DFT results

Q: What does PBEsol give for intermetallic Ir2CuZn4 (Cmmm, #65)?
A: The incompressibility is 169 GPa.